## Co7Cu3 (Amm2)
DFT-PBEsol results
net magnetic moment μ: 1.09 μB per atom

## Eu2PBr (R-3m), (10-10) surface, 7.3 Å film
HSEsol results
net magnetic moment μ: 3.50 μB per atom

## MnAl2Ge (Cmcm), (0 0 1) surface, 15.7 Å film
DFT (LDA) results
net magnetic moment μ: 0.01 μB per atom

## Mn3Co (I4/mmm), (1 0 0) surface, 5.2 Å film
DFT-PBEsol results
remark: doubtful
net magnetic moment μ: 0.84 μB per atom

## Fe3Ni2Cu (C2)
DFT-r2SCAN results
net magnetic moment μ: 1.66 μB per atom

## Fe5Ir6Ga (C2/m)
DFT-HSE06 results
remark: not the ground state
net magnetic moment μ: 1.75 μB per atom

## Zr6FeCo5 (Cmmm), (0 1 0) surface, 6.7 Å film
PBEsol+SOC results
net magnetic moment μ: 0.08 μB per atom

## NiRhF6 (R-3)
DFT-HSE06 results
net magnetic moment μ: 0.38 μB per atom

## Fe2Pd8Al (C2/m)
DFT-HSE06 results
net magnetic moment μ: 0.76 μB per atom

## MnCo5 (P4/mmm), (1 0 1) surface, 7.1 Å film
DFT-r2SCAN results
remark: doubtful
net magnetic moment μ: 2.06 μB per atom

## HNiOCl (R3m), (0 1 0) surface, 4.9 Å film
PBEsol+SOC results
net magnetic moment μ: 0.49 μB per atom

## Co2BiO6 (P-31m), (11-20) surface, 4.9 Å film
DFT-PBEsol results
net magnetic moment μ: 0.35 μB per atom

## Co2SnGe (P21/c), (0 0 1) surface, 10.7 Å film
HISS results
net magnetic moment μ: 0.74 μB per atom

## UNI (P4/nmm)
rVV10+SOC results
net magnetic moment μ: 0.57 μB per atom

## V3Se3S (Cm)
DFT-r2SCAN results
remark: doubtful: the cells may be in different spin or electronic states, so their differences needn't come from the stated change
net magnetic moment μ: 1.00 μB per atom

## CoPt2Pd (P4/mmm), (1 1 0) surface, 7.6 Å film
DFT-PBEsol results
net magnetic moment μ: 0.73 μB per atom

## TaTi5WCo5 (Imm2)
DFT-PBEsol results
net magnetic moment μ: 0.20 μB per atom

## FeW3B4 (Pc)
DFT-PBEsol results
net magnetic moment μ: 0.11 μB per atom

## BaSr2CrF8 (P-1), (1 1 0) surface, 10.6 Å film
r²SCAN+rVV10 results
net magnetic moment μ: 0.33 μB per atom

## FeCo2 (C2/m), (0 0 1) surface, 11.9 Å film
DFT-PBEsol results
net magnetic moment μ: 2.04 μB per atom

## CrTiCN (P4mm)
DFT-PBEsol results
net magnetic moment μ: 0.42 μB per atom

## LaCo2 (P6/mmm), (11-20) surface, 3.9 Å film
AM05 results
net magnetic moment μ: 0.74 μB per atom

## CsCrVCl6 (P312)
DFT-r2SCAN results
net magnetic moment μ: 0.67 μB per atom

## LiMnF4 (P21/c), (0 0 1) surface, 13.1 Å film
DFT-PBEsol results
net magnetic moment μ: 0.67 μB per atom